Computed values

| compound | space group | theory | K0 [GPa] |
|---|---|---|---|
| Ta₇Pt | I4/mmm, No. 139 | GGA-PBEsol | 225 |